Relaxed structures from a DFT study of Se on P's site in InP (F-43m)

They can include metastable forms and reference structures, such as a clean host or a free molecule. Learned potentials proposed many of the starting structures, and made any amorphous part.

A periodic cell (In128P127Se, charge +1), relaxed in HSE06:
256
Lattice="-11.8044 11.8044 11.8044 11.8044 -11.8044 11.8044 11.8044 11.8044 -11.8044" pbc="T T T"
In 11.807 8.854 -8.85
In 8.855 11.807 -8.85
P 7.378 7.377 -7.375
P 13.28 7.377 -7.377
P 10.328 10.328 -7.378
P 7.376 13.28 -7.378
In 5.901 5.903 -5.9
In 11.803 5.904 -5.902
In 8.854 8.854 -5.9
In 5.902 11.805 -5.9
In 11.803 11.8 -5.902
In 8.848 14.755 -5.902
P 7.376 4.428 -4.426
P 13.278 4.429 -4.426
P 4.426 7.378 -4.427
P 10.328 7.378 -4.427
P 7.377 10.328 -4.427
P 13.278 10.326 -4.427
P 4.426 13.28 -4.427
P 10.324 13.275 -4.431
P 7.375 16.23 -4.427
In 11.803 2.956 -2.952
In 2.951 5.903 -2.953
In 8.854 5.902 -2.953
In 14.755 5.904 -2.952
In 5.901 8.853 -2.953
In 11.803 8.851 -2.951
In 8.85 11.801 -2.951
In 5.9 14.755 -2.951
In 2.953 17.707 -2.952
In 17.71 2.961 -2.947
P 1.475 1.475 -1.477
P 7.376 1.476 -1.475
P 13.277 1.479 -1.474
P 19.182 1.478 -1.475
P 4.426 4.426 -1.478
P 10.328 4.428 -1.475
P 16.23 4.429 -1.475
P 7.378 7.379 -1.478
P 13.28 7.378 -1.476
P 4.427 10.33 -1.478
P 10.329 10.329 -1.477
P 1.476 13.279 -1.475
P 7.378 13.281 -1.477
P 4.427 16.232 -1.476
P 1.478 19.182 -1.475
In 0.003 0.002 0.002
In 11.803 0.001 0.001
In 17.712 0.015 0.015
In 8.855 2.949 -0.003
In 2.951 2.95 -0.005
In 14.755 2.956 0.001
In 5.906 5.898 -0.01
In 11.807 5.902 -0.003
In 2.947 8.857 -0.01
In 8.854 8.853 -0.005
In 14.755 8.851 0
In 5.901 11.805 -0.005
In 11.802 11.802 0.002
In 2.95 14.759 -0.003
In 8.85 14.753 0.002
In 0.004 17.707 0.001
In 5.9 17.707 0.001
P 1.475 -1.477 1.475
P 7.376 -1.475 1.476
P 13.277 -1.473 1.479
P 19.182 -1.475 1.477
P -1.476 1.476 1.475
P 4.422 1.471 1.471
P 10.328 1.476 1.475
P 16.227 1.48 1.48
P 1.473 4.425 1.472
P 7.378 4.427 1.474
P 13.279 4.428 1.476
P 4.426 7.378 1.463
P 10.333 7.382 1.471
P 1.475 10.329 1.474
P 7.379 10.331 1.472
P -1.476 13.28 1.475
P 4.43 13.285 1.471
P 1.476 16.231 1.476
P -1.471 19.178 1.48
In 2.951 -0.004 2.95
In 8.855 -0.003 2.949
In 5.907 2.936 2.935
In 11.807 2.949 2.949
In 2.953 5.904 2.928
In 8.868 5.897 2.936
In -0.016 8.859 2.936
In 5.9 8.851 2.928
In 11.809 8.853 2.95
In 2.945 11.82 2.935
In -0.003 14.759 2.949
In 5.901 14.76 2.95
In 11.803 -2.951 2.956
In 17.71 -2.947 2.961
In 14.755 0.001 2.956
In -0.001 2.95 2.95
In 17.707 2.954 2.954
In 14.757 5.902 2.95
In 8.854 11.805 2.95
In -2.951 17.707 2.956
In 2.951 17.709 2.95
P 7.377 -4.426 4.427
P 13.278 -4.426 4.429
P 4.426 -1.478 4.425
P 10.328 -1.475 4.428
P 16.23 -1.474 4.429
P 1.473 1.472 4.424
P 7.378 1.474 4.426
P 13.279 1.476 4.428
P -1.479 4.425 4.424
P 4.41 4.412 4.412
P 10.33 4.427 4.426
P 16.23 4.427 4.427
P 1.46 7.362 4.412
P 7.392 7.394 4.412
P 13.282 7.378 4.425
P -1.478 10.329 4.426
P 4.442 10.344 4.412
P 10.332 10.331 4.424
P -4.427 13.28 4.428
P 1.475 13.282 4.426
P 7.379 13.283 4.424
P -1.476 16.231 4.428
P 4.427 16.234 4.425
In 6.002 5.802 5.802
In 2.851 8.953 5.802
In 5.901 -5.9 5.902
In 11.803 -5.902 5.904
In 2.951 -2.953 5.902
In 8.854 -2.953 5.902
In 14.755 -2.951 5.904
In 5.906 -0.01 5.898
In 11.807 -0.003 5.901
In 2.953 2.928 5.904
In 8.868 2.936 5.896
In 14.757 2.95 5.902
In -5.905 5.903 5.902
In -0.024 5.904 5.904
In 11.814 5.898 5.898
In -2.961 8.858 5.898
In 8.876 8.851 5.904
In -0.016 11.82 5.896
In 5.9 11.827 5.904
In -2.955 14.759 5.901
In 2.947 14.765 5.898
P 7.378 -7.375 7.377
P 13.28 -7.377 7.377
P 4.426 -4.426 7.377
P 10.328 -4.426 7.377
P 7.378 -1.478 7.378
P 13.28 -1.476 7.378
P 4.426 1.463 7.378
P 10.333 1.471 7.381
P 1.46 4.412 7.362
P 7.392 4.412 7.393
P 13.282 4.426 7.378
P -7.378 7.378 7.377
P -1.488 7.378 7.377
Se 4.426 7.378 7.378
P 10.341 7.378 7.377
P -4.43 10.33 7.378
P 1.46 10.344 7.393
P 7.392 10.344 7.362
P -7.378 13.28 7.378
P -1.481 13.285 7.381
P 4.426 13.292 7.377
In 11.807 -8.85 8.854
In 8.854 -5.9 8.853
In 5.901 -2.953 8.853
In 11.803 -2.951 8.851
In 2.947 -0.01 8.857
In 8.854 -0.005 8.853
In 14.755 0.001 8.851
In -0.016 2.936 8.859
In 5.9 2.928 8.851
In 11.809 2.95 8.853
In -2.961 5.898 8.857
In 8.876 5.904 8.851
In -5.905 8.853 8.853
In -0.023 8.851 8.851
In 11.814 8.857 8.857
In -8.852 11.805 8.853
In -2.956 11.805 8.853
In 2.953 11.827 8.851
In 8.868 11.82 8.859
In -5.903 14.755 8.851
In 2.85 5.802 8.953
In 6.002 8.953 8.953
P 10.328 -7.378 10.327
P 7.377 -4.427 10.328
P 13.278 -4.427 10.326
P 4.427 -1.478 10.33
P 10.329 -1.477 10.329
P 1.475 1.474 10.329
P 7.38 1.472 10.331
P -1.478 4.427 10.329
P 4.442 4.412 10.343
P 10.332 4.425 10.331
P -4.43 7.379 10.33
P 1.46 7.394 10.343
P 7.392 7.362 10.343
P -7.379 10.328 10.328
P -1.479 10.331 10.331
P 4.41 10.343 10.343
P 10.33 10.329 10.329
In 8.855 -8.85 11.806
In 5.902 -5.9 11.805
In 11.803 -5.902 11.799
In 8.85 -2.95 11.801
In 5.901 -0.005 11.805
In 11.802 0.002 11.801
In 2.945 2.936 11.82
In 8.854 2.951 11.805
In -0.016 5.897 11.82
In 5.9 5.904 11.827
In -8.852 8.854 11.805
In -2.956 8.853 11.805
In 2.953 8.851 11.827
In 8.868 8.859 11.82
In -5.902 11.801 11.801
P 7.376 -7.378 13.279
P 4.426 -4.426 13.28
P 10.324 -4.43 13.275
P 1.476 -1.475 13.279
P 7.378 -1.477 13.28
P -1.476 1.476 13.28
P 4.43 1.471 13.284
P -4.427 4.428 13.279
P 1.475 4.427 13.282
P 7.379 4.425 13.283
P -7.378 7.378 13.28
P -1.481 7.382 13.284
P 4.426 7.378 13.292
In 8.848 -5.902 14.754
In 5.9 -2.951 14.754
In 2.95 -0.003 14.758
In 8.85 0.002 14.753
In -0.003 2.949 14.758
In 5.901 2.95 14.76
In -2.955 5.902 14.758
In 2.947 5.898 14.765
In -5.902 8.852 14.754
P 7.375 -4.427 16.23
P 4.427 -1.476 16.232
P 1.476 1.476 16.23
P -1.476 4.428 16.23
P 4.427 4.426 16.233
In 2.953 -2.951 17.707
In 0.004 0.001 17.707
In 5.9 0.001 17.706
In -2.951 2.956 17.707
In 2.951 2.95 17.708
P 1.478 -1.474 19.181
P -1.471 1.48 19.178

A periodic cell (In128P127Se, charge +1), relaxed in DD-r2SCAN (10.3% exact exchange):
256
Lattice="-11.784 11.784 11.784 11.784 -11.784 11.784 11.784 11.784 -11.784" pbc="T T T"
In 11.787 8.839 -8.834
In 8.84 11.786 -8.835
P 7.366 7.365 -7.362
P 13.257 7.364 -7.364
P 10.31 10.31 -7.365
P 7.363 13.257 -7.365
In 5.891 5.892 -5.89
In 11.783 5.894 -5.892
In 8.839 8.838 -5.89
In 5.892 11.785 -5.89
In 11.783 11.78 -5.891
In 8.833 14.729 -5.892
P 7.364 4.419 -4.418
P 13.255 4.421 -4.418
P 4.419 7.365 -4.419
P 10.31 7.365 -4.419
P 7.364 10.311 -4.419
P 13.255 10.309 -4.419
P 4.418 13.257 -4.419
P 10.306 13.253 -4.423
P 7.362 16.202 -4.42
In 11.782 2.951 -2.946
In 17.679 2.956 -2.942
In 2.946 5.892 -2.948
In 8.838 5.892 -2.948
In 14.729 5.894 -2.946
In 5.891 8.838 -2.948
In 11.783 8.836 -2.946
In 2.946 11.785 -2.948
In 8.834 11.781 -2.945
In 5.89 14.73 -2.946
In 2.948 17.676 -2.946
P 1.472 1.472 -1.474
P 7.363 1.473 -1.472
P 13.254 1.476 -1.471
P 19.149 1.475 -1.473
P 4.418 4.418 -1.475
P 10.31 4.42 -1.473
P 16.202 4.421 -1.472
P 7.366 7.365 -1.475
P 13.257 7.366 -1.474
P 4.419 10.312 -1.475
P 10.311 10.312 -1.474
P 1.474 13.256 -1.472
P 7.365 13.258 -1.474
P 4.419 16.204 -1.473
P 1.475 19.149 -1.472
In 0.003 0.002 0.002
In 11.782 0.001 0.001
In 17.681 0.016 0.016
In 2.946 2.945 -0.005
In 8.84 2.944 -0.003
In 14.73 2.951 0.001
In 5.896 5.888 -0.01
In 11.787 5.891 -0.003
In 2.942 8.842 -0.01
In 8.839 8.838 -0.005
In 14.729 8.836 0.001
In 5.891 11.785 -0.005
In 11.781 11.781 0.002
In 2.945 14.733 -0.003
In 8.835 14.728 0.002
In 0.004 17.677 0.001
In 5.889 17.676 0.001
P 1.472 -1.474 1.473
P 7.363 -1.473 1.474
P 13.254 -1.47 1.477
P 19.149 -1.472 1.475
P -1.473 1.473 1.473
P 4.415 1.469 1.468
P 10.31 1.473 1.473
P 16.199 1.478 1.478
P 1.47 4.417 1.47
P 7.365 4.419 1.471
P 13.256 4.42 1.473
P 4.419 7.365 1.461
P 10.315 7.369 1.468
P 1.472 10.311 1.471
P 7.367 10.313 1.47
P -1.473 13.257 1.473
P 4.422 13.262 1.469
P 1.474 16.203 1.474
P -1.469 19.145 1.478
In 5.891 -2.948 2.946
In 2.946 -0.004 2.945
In 8.839 -0.003 2.944
In -0.001 2.945 2.945
In 5.897 2.931 2.931
In 11.786 2.944 2.944
In 17.676 2.949 2.949
In 2.947 5.894 2.923
In 8.853 5.886 2.931
In 14.731 5.892 2.945
In -0.016 8.843 2.931
In 5.89 8.836 2.923
In 11.789 8.838 2.945
In 2.94 11.799 2.931
In 8.838 11.785 2.945
In -0.003 14.733 2.944
In 5.891 14.735 2.946
In 2.945 17.678 2.946
In 11.782 -2.946 2.951
In 17.68 -2.941 2.957
In 14.73 0.001 2.951
In -2.945 17.677 2.951
P 7.363 -4.418 4.42
P 13.255 -4.418 4.422
P 4.417 -1.475 4.418
P 10.31 -1.472 4.421
P 16.202 -1.472 4.422
P 1.47 1.47 4.417
P 7.364 1.471 4.419
P 13.256 1.474 4.42
P -1.477 4.417 4.417
P 4.403 4.405 4.405
P 10.312 4.419 4.419
P 16.202 4.42 4.42
P 1.458 7.349 4.404
P 7.379 7.381 4.404
P 13.259 7.365 4.418
P -1.475 10.311 4.419
P 4.434 10.325 4.404
P 10.314 10.313 4.417
P -4.419 13.256 4.42
P 1.472 13.259 4.419
P 7.367 13.26 4.417
P -1.473 16.203 4.421
P 4.419 16.205 4.418
In 5.991 5.793 5.792
In 2.846 8.938 5.792
In 5.891 -5.89 5.893
In 11.783 -5.892 5.894
In 2.946 -2.948 5.893
In 8.838 -2.948 5.893
In 14.73 -2.946 5.894
In 5.895 -0.01 5.888
In 11.787 -0.003 5.892
In 2.947 2.924 5.894
In 8.853 2.931 5.887
In 14.731 2.945 5.892
In -5.894 5.893 5.892
In -0.024 5.894 5.894
In 11.793 5.888 5.888
In -2.957 8.842 5.888
In 8.861 8.836 5.894
In -0.016 11.799 5.886
In 5.89 11.807 5.894
In -2.95 14.733 5.892
In 2.941 14.74 5.888
P 1.457 4.405 7.349
P 7.379 10.326 7.349
P 7.365 -7.362 7.365
P 13.257 -7.364 7.364
P 4.418 -4.419 7.365
P 10.31 -4.419 7.365
P 7.365 -1.475 7.366
P 13.257 -1.474 7.366
P 4.418 1.461 7.365
P 10.315 1.469 7.369
P 7.379 4.404 7.381
P 13.259 4.418 7.366
P -7.365 7.365 7.365
P -1.486 7.365 7.365
Se 4.418 7.365 7.365
P 10.323 7.365 7.365
P -4.422 10.312 7.366
P 1.458 10.326 7.381
P -7.365 13.257 7.365
P -1.478 13.262 7.369
P 4.418 13.269 7.365
In 11.787 -8.835 8.839
In 8.838 -5.89 8.838
In 5.891 -2.948 8.838
In 11.783 -2.946 8.836
In 2.941 -0.01 8.842
In 8.838 -0.005 8.838
In -0.016 2.931 8.844
In 5.889 2.923 8.837
In 11.788 2.945 8.838
In -2.957 5.888 8.842
In 8.86 5.894 8.836
In -5.895 8.838 8.838
In -0.024 8.836 8.836
In 11.793 8.842 8.842
In -8.836 11.785 8.838
In -2.951 11.785 8.838
In 2.947 11.807 8.836
In 8.853 11.799 8.844
In -5.892 14.729 8.836
In 2.845 5.792 8.938
In 5.991 8.938 8.938
P 10.31 -7.365 10.31
P 7.363 -4.42 10.31
P 13.255 -4.42 10.309
P 4.419 -1.475 10.312
P 10.311 -1.474 10.312
P 1.472 1.472 10.311
P 7.367 1.47 10.314
P -1.475 4.419 10.311
P 4.434 4.405 10.326
P 10.314 4.417 10.314
P 7.379 7.349 10.326
P -4.422 7.366 10.312
P 1.458 7.381 10.326
P -7.366 10.31 10.31
P -1.477 10.313 10.314
P 4.403 10.326 10.326
P 10.312 10.311 10.312
In 8.84 -8.835 11.786
In 5.891 -5.89 11.784
In 11.782 -5.891 11.779
In 8.834 -2.945 11.781
In 5.891 -0.005 11.785
In 11.781 0.002 11.781
In 2.939 2.931 11.8
In 8.838 2.945 11.786
In -0.016 5.887 11.8
In 5.889 5.894 11.807
In -8.837 8.838 11.785
In -2.952 8.838 11.785
In 2.947 8.836 11.808
In 8.853 8.844 11.8
In -5.892 11.781 11.781
P 7.363 -7.365 13.256
P 4.418 -4.419 13.257
P 10.306 -4.423 13.252
P 1.474 -1.473 13.256
P 7.365 -1.474 13.258
P -1.474 1.473 13.257
P 4.422 1.469 13.262
P -4.419 4.42 13.257
P 1.472 4.419 13.259
P 7.367 4.417 13.261
P -7.366 7.365 13.257
P -1.479 7.369 13.262
P 4.418 7.365 13.27
In 8.833 -5.892 14.729
In 5.889 -2.946 14.729
In 2.945 -0.003 14.733
In 8.835 0.002 14.728
In -0.003 2.944 14.733
In 5.891 2.945 14.735
In -2.95 5.891 14.734
In 2.941 5.888 14.74
P 7.362 -4.42 16.201
P 4.419 -1.474 16.204
P 1.474 1.474 16.203
P -1.473 4.42 16.203
P 4.419 4.418 16.206
In 2.947 -2.947 17.676
In 0.004 0.001 17.677
In 5.89 0.001 17.676
In 2.945 2.945 17.678
In -2.946 2.951 17.677
P 1.475 -1.472 19.148
P -1.469 1.478 19.145

A periodic cell (In128P127Se, charge +1), relaxed in r2SCAN:
256
Lattice="-11.8135 11.8135 11.8135 11.8135 -11.8135 11.8135 11.8135 11.8135 -11.8135" pbc="T T T"
In 11.816 8.861 -8.857
In 8.862 11.816 -8.857
P 7.384 7.383 -7.381
P 13.29 7.383 -7.383
P 10.336 10.336 -7.384
P 7.382 13.29 -7.384
In 5.906 5.907 -5.905
In 11.812 5.909 -5.907
In 8.86 8.86 -5.905
In 5.906 11.814 -5.905
In 11.812 11.809 -5.906
In 8.855 14.766 -5.906
P 7.382 4.431 -4.429
P 13.289 4.433 -4.429
P 4.43 7.384 -4.43
P 10.336 7.384 -4.43
P 7.382 10.336 -4.431
P 13.289 10.334 -4.431
P 4.43 13.29 -4.43
P 10.332 13.286 -4.434
P 7.38 16.243 -4.431
In 11.812 2.958 -2.954
In 2.953 5.907 -2.955
In 8.86 5.907 -2.955
In 14.767 5.909 -2.954
In 5.906 8.86 -2.955
In 11.812 8.858 -2.953
In 2.953 11.814 -2.955
In 8.856 11.81 -2.952
In 5.904 14.766 -2.953
In 2.955 17.721 -2.954
In 17.724 2.963 -2.949
P 1.476 1.476 -1.478
P 7.382 1.477 -1.476
P 13.287 1.48 -1.474
P 19.197 1.478 -1.476
P 4.429 4.429 -1.479
P 10.336 4.431 -1.476
P 16.242 4.433 -1.475
P 7.384 7.384 -1.479
P 13.29 7.384 -1.477
P 4.43 10.338 -1.479
P 10.337 10.337 -1.478
P 1.477 13.29 -1.476
P 7.383 13.291 -1.478
P 4.43 16.244 -1.477
P 1.479 19.196 -1.475
In 0.002 0.002 0.002
In 11.812 0.001 0.001
In 17.725 0.015 0.015
In 2.953 2.952 -0.005
In 8.862 2.951 -0.003
In 14.767 2.958 0.001
In 5.91 5.903 -0.01
In 11.816 5.906 -0.003
In 2.949 8.864 -0.01
In 8.861 8.86 -0.005
In 14.766 8.858 0.001
In 5.906 11.815 -0.005
In 11.811 11.811 0.002
In 2.952 14.77 -0.003
In 8.857 14.765 0.002
In 0.004 17.721 0.001
In 5.904 17.72 0.001
P 1.476 -1.478 1.476
P 7.382 -1.476 1.478
P 13.287 -1.474 1.48
P 19.197 -1.476 1.479
P -1.477 1.477 1.477
P 4.426 1.472 1.472
P 10.336 1.477 1.477
P 16.239 1.481 1.482
P 1.474 4.428 1.473
P 7.383 4.43 1.475
P 13.289 4.431 1.477
P 4.43 7.383 1.464
P 10.341 7.387 1.472
P 1.476 10.337 1.475
P 7.385 10.339 1.473
P -1.477 13.29 1.477
P 4.433 13.295 1.472
P 1.477 16.243 1.478
P -1.473 19.193 1.482
In 5.912 2.938 2.938
In 2.955 5.909 2.93
In 8.875 5.901 2.938
In -0.016 8.866 2.938
In 5.904 8.858 2.93
In 2.947 11.829 2.938
In 5.906 -2.955 2.953
In 11.812 -2.954 2.958
In 17.724 -2.949 2.964
In 2.953 -0.005 2.953
In 8.862 -0.003 2.952
In 14.767 0.001 2.958
In -0.001 2.953 2.953
In 11.816 2.951 2.952
In 17.72 2.957 2.957
In 14.768 5.907 2.953
In 11.818 8.86 2.953
In 8.86 11.814 2.953
In -0.003 14.77 2.952
In 5.906 14.772 2.953
In -2.953 17.721 2.958
In 2.953 17.722 2.953
P 7.382 -4.429 4.431
P 13.289 -4.429 4.433
P 4.429 -1.479 4.429
P 10.336 -1.476 4.432
P 16.242 -1.475 4.433
P 1.474 1.473 4.428
P 7.383 1.475 4.43
P 13.289 1.477 4.432
P -1.481 4.428 4.428
P 4.413 4.415 4.416
P 10.338 4.43 4.43
P 16.242 4.431 4.431
P 1.461 7.367 4.416
P 7.398 7.4 4.416
P 13.292 7.384 4.429
P -1.479 10.337 4.43
P 10.34 10.339 4.428
P 4.446 10.351 4.416
P -4.43 13.29 4.431
P 1.476 13.292 4.43
P 7.385 13.294 4.428
P -1.477 16.243 4.432
P 4.43 16.246 4.429
In 6.006 5.807 5.807
In 2.853 8.96 5.807
In 5.906 -5.905 5.907
In 11.812 -5.907 5.909
In 2.953 -2.955 5.907
In 8.86 -2.955 5.907
In 14.767 -2.954 5.909
In 5.91 -0.01 5.903
In 11.816 -0.003 5.906
In 2.955 2.93 5.909
In 8.875 2.938 5.901
In 14.768 2.953 5.907
In -5.909 5.907 5.907
In -0.024 5.909 5.909
In 11.823 5.903 5.903
In -2.964 8.864 5.903
In 8.883 8.858 5.909
In -0.016 11.829 5.901
In 5.904 11.837 5.909
In -2.957 14.77 5.906
In 2.949 14.777 5.903
P 7.384 -7.381 7.383
P 13.29 -7.383 7.383
P 4.429 -4.43 7.384
P 10.336 -4.43 7.384
P 7.384 -1.479 7.384
P 13.29 -1.477 7.384
P 4.429 1.464 7.384
P 10.341 1.472 7.388
P 1.461 4.416 7.367
P 7.398 4.416 7.4
P 13.292 4.429 7.384
P -7.384 7.383 7.384
P -1.49 7.384 7.384
Se 4.43 7.384 7.384
P 10.349 7.383 7.384
P -4.433 10.338 7.384
P 1.461 10.351 7.4
P 7.398 10.352 7.367
P -7.384 13.29 7.384
P -1.482 13.295 7.387
P 4.43 13.303 7.384
In 11.816 -8.857 8.861
In 8.86 -5.905 8.86
In 5.906 -2.955 8.86
In 11.812 -2.953 8.858
In 2.949 -0.01 8.865
In 8.861 -0.005 8.86
In -0.016 2.938 8.866
In 5.904 2.93 8.858
In 11.818 2.952 8.86
In -2.964 5.903 8.864
In 8.883 5.909 8.858
In -5.909 8.86 8.86
In -0.024 8.858 8.858
In 11.823 8.864 8.864
In -8.859 11.814 8.86
In -2.959 11.814 8.86
In 2.955 11.837 8.858
In 8.875 11.829 8.866
In -5.907 14.766 8.858
In 2.853 5.807 8.961
In 6.006 8.96 8.961
P 10.336 -7.384 10.336
P 7.382 -4.431 10.336
P 13.289 -4.431 10.334
P 4.43 -1.479 10.338
P 10.337 -1.478 10.338
P 1.476 1.475 10.337
P 7.385 1.473 10.339
P -1.479 4.43 10.337
P 10.34 4.428 10.339
P -4.433 7.384 10.338
P -7.385 10.336 10.336
P -1.481 10.339 10.339
P 10.338 10.337 10.337
P 4.446 4.416 10.352
P 1.461 7.4 10.352
P 7.398 7.367 10.352
P 4.413 10.352 10.352
In 8.862 -8.857 11.816
In 5.906 -5.905 11.814
In 11.812 -5.906 11.809
In 8.856 -2.953 11.811
In 5.906 -0.005 11.815
In 11.811 0.002 11.811
In 2.947 2.938 11.829
In 8.86 2.953 11.815
In -0.016 5.901 11.829
In 5.904 5.909 11.837
In -8.859 8.86 11.815
In -2.959 8.86 11.815
In 2.955 8.858 11.837
In 8.875 8.866 11.829
In -5.907 11.81 11.811
P 7.382 -7.384 13.29
P 4.429 -4.43 13.29
P 10.332 -4.434 13.286
P 1.477 -1.476 13.29
P 7.383 -1.478 13.291
P -1.477 1.477 13.29
P 4.433 1.472 13.295
P -4.43 4.431 13.29
P 1.476 4.43 13.292
P 7.385 4.428 13.294
P -7.384 7.384 13.29
P -1.482 7.387 13.295
P 4.43 7.384 13.303
In 8.855 -5.906 14.766
In 5.904 -2.953 14.766
In 2.952 -0.003 14.77
In 8.857 0.002 14.765
In -0.003 2.951 14.77
In 5.906 2.952 14.772
In -2.957 5.906 14.77
In 2.949 5.903 14.777
P 7.38 -4.431 16.243
P 4.43 -1.477 16.244
P 1.477 1.477 16.243
P -1.477 4.431 16.243
P 4.43 4.429 16.246
In 2.955 -2.954 17.721
In 0.004 0.001 17.721
In 5.904 0.001 17.72
In -2.953 2.958 17.721
In 2.953 2.953 17.722
P 1.479 -1.476 19.196
P -1.473 1.481 19.193
